DFT results

Fe3SnSi in Pm
functional: r2SCAN
E_form: -0.1 eV atom⁻¹

C28H2O10N28S4 in C2/m
functional: G0W0 with the Bethe-Salpeter equation (from r2SCAN)
theoretical G0W0+BSE optical gap: 3.59 eV
G0W0-BSE energy of the first direct exciton: 3.60 eV
theoretical E_b of the optical-gap exciton: 1.04 eV
binding energy of the lowest-lying singlet exciton with one-shot GW energies: 1.04 eV

MnSnO4 in P21/c
functional: r2SCAN+U
largest local moment: 2.61 Bohr magnetons
magnetic polarization J: 0.00 T
E(lowest non-FM order) − E(FM): -8 meV per magnetic atom

Zn4SbAsI2 in I-4
functional: HSE06
magnetic moment per atom: 0.0 μB/atom

Li5Mn7O16 in P2/m
functional: r2SCAN+U
theoretical E_gap: 0.3 eV

GaO(OH)·H2O in P1, non-spin-polarized
functional: r2SCAN+U
E_form: -1.4 eV atom⁻¹
observed: Ga(OH)3 (phase not stated): formation enthalpy -964 kJ/mol (298 K)

Mn3IrB in Pm-3m, (310) surface
functional: r2SCAN
remark: perhaps lowered by a distortion
surface energy: 1.1 J/m²

InTaO in P1
functional: r2SCAN
E_form: -1.4 eV atom⁻¹

CuGaMoO5 in C2/m
functional: r2SCAN
cell volume per atom: 14 Å³ per atom

ordered MgTe0.5Se0.5 in Pna21
functional: HSE06
magnetic moment per atom: 0.0 μB/atom

ZrNb3Fe8 in P-4m2
functional: r2SCAN
largest local moment: 2.52 Bohr magnetons
magnetic polarization J: 1.17 T
magnitude of the spin polarisation of the Fermi-level density of states: 26 %
E(lowest non-FM order) − E(FM): 47.6 meV per magnetic atom

Fe11Ti4O20 in C2/c
functional: r2SCAN+U
bulk modulus K: 168 GPa

Co3CuAl4 in Im-3m
functional: r2SCAN
remark: the magnetic order is undecided
magnetic moment per atom: 0.3 μB/atom

MnAs in P63/mmc, transition: Curie
functional: r2SCAN linear response
mean-field Curie temperature from linear-response theory: 779 K
Weiss temperature from linear-response exchange parameters: 779 K
spin-wave bandwidth (linear response): 175 meV
observed: MnAs (NiAs type, P63/mmc): Curie-Weiss temperature 285 K (from linear region above about 400 K, magnetic susceptibility)

MgTe in Fm-3m
functional: r2SCAN+rVV10
ρ: 4.85 g/cm^3
E_hull (compound itself excluded from the hull): 36 meV/atom
atomisation energy per atom: 3.15 eV atom⁻¹
observed: MgTe (phase not stated): density 3.86 g/cm³ (hexagonal), cohesive energy 571 kJ/mol (heats of formation)

Ba4Mn2TiSbO11 in I41md, (1 0 5) surface plane
functional: r2SCAN
remark: may be polar
surface energy: 0.9 J/m²

TaReOsAl in F-43m, (1 0 0) surface plane
functional: r2SCAN
surface energy: 3.3 J/m²

LiCaGe3 in P-3m1
functional: r2SCAN
magnetic moment per atom: 0.0 μB/atom

Ni2Pt3 in P4/m
functional: PBEsol, harmonic
lowest non-acoustic phonon frequency at Γ using the PBEsol functional (negative values denote imaginary modes): 94 1/cm
PBEsol maximum zone-center phonon frequency without the nonanalytic term: 235 1/cm
lowest cell-doubling zone-boundary phonon frequency from PBEsol (imaginary frequencies given as negative): 58 1/cm
GGA-PBEsol frequency of the leading phonon instability (negative, 0 if absent): 0 1/cm
maximum phonon frequency (PBEsol): 247 1/cm
average phonon frequency (PBEsol): 152 1/cm

ScGe2As4 in P-3m1
functional: r2SCAN+rVV10
magnetic moment per atom: 0.0 μB/atom

LiSbN2 in R-3m, (11-23) surface
functional: r2SCAN
remark: may be polar
surface energy: 1.8 J/m²

Na2FeMoO4 in P2/m
functional: r2SCAN+U
bulk modulus K: 117 GPa

YGa4N5 in Cmc21
functional: r2SCAN
cell volume per atom: 12 Å³ per atom

Mn4Ir2AlB2 in Cmmm
functional: r2SCAN
E_form: -0.5 eV atom⁻¹